Computed values

## HfNbSe4 (space group P2/m)
PBE+D3(BJ) results
formation energy per atom: -1.05 eV/atom

## Li4VH4 (space group I4/m)
PET-OMat-S (machine-learned potential) results
remark: not the ground state; doubtful: it relaxed to a cell whose proportions differ from the given one's by over 8%
formation energy per atom: -0.19 eV/atom